Calculated properties

monoclinic ZrO2, defect pair of aluminum substituting for zirconium and tantalum substituting for zirconium, charge +1, spin 1/2, about C1 symmetry, nucleus: Al with 6 O at 1.85 to 2.07 Å, part of the defect, 2.07 Å from the atom with the most spin / HSE06 (remark: a lower, rearranged state exists; the sign means little, as η is near 1) / ²⁷Al quadrupolar coupling constant -5.99 MHz / η_Q 0.90
In-Ga-Zn oxide (amorphous, 2:3:1 metal atomic ratio), Zn atom (bonded to 4 O; 2.87 Å from the defect) at interstitial H (charge -1; as H on metal; nearest metals Ga at 1.7 Å, In at 2.2 Å, Ga at 2.8 Å, Zn at 2.9 Å and In at 3.0 Å) / r²SCAN (remark: not checked against measurements; a learned potential made the glass; usually not the lowest form at this charge; includes a lasting rearrangement of the glass; without the cell's charged background, about 0.2 eV higher per unit of positive charge; with the core hole its sign may differ) / Zn 1s BE shift (initial state only) vs. mean Zn BE of the defect-free film -0.43 eV / initial-state zinc 1s core-electron binding energy minus that of the same atom without the defect 0.00 eV
Tb-doped tetragonal (P42/nmc) HfO2 with Tb on 18.8% of cation sites and compensating vacancies on 4.69% of O sites, unstressed, disorder represented by a single Hf26Tb6O61 quasirandom cell / HSE06 (remark: not checked against measurements; the tetragonal cell is distorted, and is tetragonal only on average; nearer to cubic than to tetragonal) / tr(ε_∞)/3 4.32
gaseous Si(nPr)(OMe)3, name: trimethoxy(propyl)silane / binary-encounter-Bethe (BEB) theory on G0W0 levels//ωB97X-D3(BJ) (remark: this method missed its lab check) / maximum total electron-impact ionization cross section 26.0 Å²
TaN (P-62m), Ar trapped at a vacancy of N, Ar next to 5 Ta and 4 N, including the vacancy's formation, Ar taken from Ar gas, removed N referred to the pure element / r²SCAN (remark: not checked against measurements) / energy of solution ΔE_sol (ZPE not included) 14.89 eV / ZPE-corrected solution energy 14.95 eV
one Ag adatom at the triangular-microfaceted B step of the Pd(111) surface / GGA-PBEsol (remark: the program warned about an electronic state) / first-neighbor distance to Pd at the foot of the step 2.68 Å / atoms-in-molecules (Bader) charge at the step foot 0.14 e / absolute Hirshfeld spin magnetic moment at the base of the step 0.00 Bohr magnetons
silicon vacancy (V_Si) in the vicinity of the Si(001)-Si4O5N2 interface, 3.4 Å into the Si from interface 1, at a site bonded to 4 Si / r²SCAN (remark: one site in one model; one charge is only metastable; a nearby site is lower; a lower state of another sort isn't counted; the same calculation in HSE06 missed its lab check) / ε(+2/+1) − E_VBM, Si -0.25 eV
H interstitial close to the Ge(001)/HfO2 interface, depth 2.3 Å into Ge measured from interface 2, the lower Ge(001) face facing HfO2, 2 Ge bonding partners at charge +1, 1 Ge at charge -1 / HISS (remark: one site in one model; one charge is only metastable; its depth differs with its charge; the same calculation in HSE06 missed its lab check) / ε(+1/-1) − E_VBM, Ge -0.08 eV / ε(0/-1) − E_VBM, Ge -0.75 eV
amorphous WO3, reaction W-O + H2S → W-SH + H-O of one molecule with one W-O bond, at one 2.02 Å bond picked as typical, with the attacked W bonded to 5 O, and the leaving O to 2 W at an angle of 170° to the bond / r2SCAN on r2SCAN+rVV10 geometries (remark: barely checked against measurements; a learned potential made the glass; other bonds change too; its cells are open ones, with large voids; probably about 0.2 eV too low, to judge by coupled cluster on molecules; the search is unsure in glasses with a metal; the attacked bond doesn't fully break) / E_TS − E(lowest state of the molecule beside the bond) 1.17 eV
amorphous oxide of Ga and Zn in the atomic ratio 2:1, Zn atom (bonded to 4 O; 3.95 Å from the defect) at interstitial H (charge -1; as H on metal; nearest metals Ga at 1.6 Å, Zn at 2.1 Å, Ga at 2.3 Å, Ga at 2.9 Å and Ga at 3.1 Å) / HSE06 on r2SCAN geometries (remark: such values missed their lab check; a learned potential made the glass; usually not the lowest form at this charge; includes a lasting rearrangement of the glass) / ⁶⁷Zn C_Q 11.2 MHz
GaN(0001) with H2O adsorbed on a quarter of the first-layer Ga atoms and OH on all the others, Cl atom (in Cl5Si2; bonded to Si; one of 5 alike) of the adsorbed product of the step O-H* + Si2Cl6 → O-Si(SiCl3)Cl2* + HCl (SiCl3 = trichlorosilyl), coverage = 0.95/nm2 / PBEsol ΔSCF on r2SCAN+rVV10 geometries (remark: its lab check passed, but had no case like this; the slab has an unscreened polarization field; the surface is metastable, as it has a lower form; the slab's own field lowers the top's lines by roughly 0.2 eV against the substrate's; the product may have lower forms) / Cl 2p3/2 core-level binding energy (CLBE, from the surface's pre-adsorption vacuum level, aligned to one measured peak) 204.64 eV
gaseous Cr(C6H6)(CO)3, name: (benzene)tricarbonylchromium / ωB97M-V without VV10//ωB97X-D3(BJ) (remark: not checked against measurements) / mean static electronic polarizability volume α′ 20.3 Å³
wet-etch step in which HF and H3O⁺ in water jointly break the Si-N bond of the SiCN cluster model SiF3-NHSi(CH3)3, 3 extra explicit H2O, [preassociated etchant] = 1 M, associative alternative to the lowest-energy path found / ωB97M-V/SMD//B3LYP-D4 (remark: this method missed its lab check; rough, as a constrained structure stands in for a saddle; ωB97M-V's Si-N barriers are far below those from measured etch rates) / largest free energy barrier at 25 °C measured from the reactants or any preceding minimum 82.4 kJ mol⁻¹
the aqueous conversion of [VO(H2PO4)(H2O)4]⁺ (distorted octahedral, doublet, ligand bound by 1 phosphoryl O, protonated at phosphoryl O ×2) to [VO(H2PO4)(H2O)3]⁺ (square pyramidal, doublet, ligand bound by 1 phosphoryl O, protonated at phosphoryl O ×2), balanced by liquid water; ligand, in any protonation state: phosphate / PBE0-D3(BJ)/SMD//B3LYP-D4 with no outer waters (remark: not checked against measurements) / standard free energy change ΔG° at 25 °C 2.8 kJ mol⁻¹
W(110), with half a layer of O in threefold hollows (2×1), recoil ejection of W from the surface, kick along the outward normal to the W atom, which has 10 W-W and 2 W-O bonds to the surface and lies 1.14 Å below the highest atom, 1.13 nm² cell at 0 K, one trajectory after a recoil of 14.23 eV / r2SCAN molecular dynamics / height gained by the tungsten atom after 14.84 fs 0.56 Å / height gained by the tungsten atom after 27.92 fs 1.00 Å / height gained by the tungsten atom after 44.95 fs 1.54 Å / height gained by the tungsten atom after 62.92 fs 2.05 Å / height gained by the tungsten atom after 80.92 fs 2.51 Å / height gained by the tungsten atom after 104.92 fs 3.00 Å
amorphous In-Ga-Zn oxide (In:Ga:Zn = 3:1:1), Ga atom (bonded to 5 O; to 4 O without the defect; 3.76 Å from the defect) at interstitial H (charge -1; as a hydroxyl; nearest metals In at 2.3 Å, Zn at 2.3 Å, Zn at 2.6 Å, In at 2.7 Å and In at 2.8 Å) / LAK on r2SCAN geometries (remark: such values missed their lab check; a learned potential made the glass; it may ionize in a larger cell; metals trap two of the electrons, and in HSE06 such forms are almost never as stable as charge +1) / ⁷¹Ga C_Q -23.1 MHz
Ti2CN (No. 141), interstitial gallium, ordered phase of the alloy / PBEsol on r2SCAN geometries (remark: not checked against measurements; it pushes an atom of N off its site) / dissolution energy of Ga, referenced to bulk Ga 8.50 eV
reaction HfCpCl* → HfCl* + (Cp)* on Si-terminated HfSi(210) (axes b < c < a) / rev-vdW-DF2 (remark: this method puts whole depositions too far uphill) / reaction energy with each species adsorbed separately 1.46 eV
A-La2O3, scandium substituting for lanthanum, charge -1, spin 1/2, about Cs symmetry, nucleus: Sc with 4 O at 2.00 to 2.02 Å, part of the defect, 3.52 Å from the atom with the most spin / DD-PBE0 on HSE06 geometries (remark: transition-metal guests' couplings missed their lab check; the cell is far too small for this state) / isotropic ⁴⁵Sc hyperfine coupling constant A_iso 11.8 MHz / axial ⁴⁵Sc HFC parameter b (A_∥ = A_iso + 2b) -0.52 MHz
m-ZrO2(-111) fluorinated to 18.0 F per nm², reaction Zr* + 4 F* + Htfac(g) → Zr vacancy + ZrF3(tfac)(g) + HF(g) (tfac = trifluoroacetylacetonate) at a top Zr atom (originally bonded to 6 F; already out on the surface, 6.4 Å from its lattice site), reconstructed surface, 1.33 nm² cell / RPBE//r2SCAN+rVV10 (remark: r2SCAN+rVV10 missed its lab check on which materials etch; the surface has many rebuilt forms, and lower ones may exist; the surface is metastable, as it has a lower form) / overall energy of reaction per atom etched 1.11 eV
MoCp(CO)2(NO) adsorbed on Mo(110) precovered with 6.8 O per nm², surface cell area 1.75 nm² / rev-vdW-DF2 (remark: this method missed its lab check on clean surfaces; an adsorbed state may be short-lived) / ΔE_ads (negative for stable adsorption) -5.41 eV
ZnO, defect pair of silver substituting for zinc and a zinc vacancy, N↑ − N↓ equivalent to 2 μB at q = +1 and 1 μB at q = 0 / HISS (remark: the spin is unsure; a lower electronic state was found; such barriers missed their lab check, and real ones can be far lower) / E_b,p (classical, CC diagram, q = 0 before capture) 0.01 eV / Marcus hole-capture barrier, q = 0 0.02 eV
AlN(10-10) fully covered with Al–OH and N–H groups (one adsorbate per top-layer Al or N), band of the bend of OH bonded to Al and Hf (the higher in wavenumber of 2 such; one mode per cell) at the reacting site after the step O-H* + Hf(NMe2)4 → O-Hf(NMe2)3* + HNMe2, cell area 0.9 nm² / r2SCAN+rVV10 (remark: noisy force constants; the product may have lower forms) / wave number (harmonic) 1043 1/cm
a shorted capacitor of tetragonal (P4mm) KNbO3 (001) between Ir-ended IrAl(001) electrodes, 16 cation planes thick, ending in NbO2 below and KO above, CsCl-type IrAl strained to fit the film, abrupt single-domain model, polarized toward the top interface, reached by spontaneous reversal from the opposite polarity, planes counted from the interface that the polarization points away from / r2SCAN+rVV10 (remark: not checked against measurements; the electrode is strained by up to 6.1%) / layer-projected DOS at the Fermi energy, cation layer 13 0.044 per eV per cation / layer-projected DOS at the Fermi energy, cation layer 14 0.0028 per eV per cation / layer-projected DOS at the Fermi energy, cation layer 15 0.38 per eV per cation / layer-projected DOS at the Fermi energy, cation layer 16 0.15 per eV per cation
substitutional indium (In_Al) near the interface in an amorphous Al2O3-on-InGaZnO4 stack, both layers amorphous, d = 2.0 Å from interface 2 into a-Al2O3, local coordination 4 × O / TASK (remark: one site in one model; shallow levels aren't counted) / q for E_VBM ≤ E_F ≤ E_CBM in a-InGaZnO4 0.00 e
bare TiN(100), C atom (in C3H7O; bonded to H, O and 2 C) of the adsorbed product of the step Ti(OiPr)4 → Ti(OiPr)3* + OiPr*, coverage 0.86 per nm² / PBEsol ΔSCF on r2SCAN+rVV10 geometries (remark: its lab check passed, but had no case like this; not fully relaxed in its magnetic state; the product may have lower forms; the hole is probably overscreened in this small cell) / C 1s binding energy (referenced to the Fermi level, calibrated to one measured line) 287.38 eV
ZnSe, defect pair of chlorine substituting for selenium and lithium substituting for zinc, charge 0, C3v symmetry, local vibrational mode: the 2nd highest of 2 / PBEsol at r2SCAN's lattice / harmonic vibrational frequency (64-site supercell, single k-point) 298 1/cm
4H-SiC(0001) with one H per top Si atom, after an uptake of 3.1 HCl nm⁻², reaction HCl(g) → HCl(surface, split or whole), 0.98 nm² surface cell / RPBE//r2SCAN+rVV10 (remark: r2SCAN+rVV10 missed its lab check on metals; a rebuilt layer, which a real surface needn't reach; on the hexagonally stacked one of this polytype's two terraces) / average ΔE of reaction over the coverage range from zero to the present coverage -0.16 eV / incremental reaction energy, averaged from 2.0 per nm² up to this coverage -0.25 eV
β-Si3N4(0001) covered with NH2 (6.0 nm⁻²) and NH (6.0 nm⁻²), band of the twist of NH2 bonded to Hf and Si (mixed with the wag of NH2 bonded to Hf and Si; one mode per cell) at the reacting site after the step N-H* + HfI4 → N-HfI3* + HI, cell area 1.5 nm² / GGA-PBEsol (remark: not checked against measurements; the product may have lower forms) / per-cell infrared absorption intensity for light polarized normal to the surface 5.6 km/mol
TiTaN2 (I41/amd), Be migration by the vacancy mechanism, an ordered alloy, on N's site, paired with a vacancy of N / r²SCAN (remark: not checked against measurements; activation energies built on it missed their lab check) / migration barrier E_m (∥ [010]) 2.54 eV / upper bound on the barrier to 3D long-range migration, E_m 2.94 eV / highest transition-state energy among the impurity hops, referenced to the ground-state impurity–vacancy complex 2.04 eV
reaction Ir(EtCp)(cod)* → Ir(cod)* + (EtCp)* on Ir(211) precovered with 7.7 NH per nm², 1.82 nm² cell, cod: 1,5-cyclooctadiene / RPBE//rev-vdW-DF2 (remark: the saddle has no imaginary mode on a rigid slab; any barrier to entering the layer is left out; DFT didn't follow the whole path) / energy of the activated complex relative to the reactant in the gas phase 2.44 eV
amorphous W50Si20N30 with one added Ag atom, largest interstitial voids as initial sites, relaxed, arithmetic mean over sites / r²SCAN (remark: a learned potential made the glass) / atoms-in-molecules (AIM) charge on Ag at the saddle of the easiest diffusion jump -0.19 e / Bader atomic volume of Ag at the saddle point of the lowest-barrier jump 16.9 Å³ / magnetic moment of Ag at the saddle point of the lowest-barrier hop 0 Bohr magnetons / distance from Ag to its nearest atom at the easiest hop's saddle 2.32 Å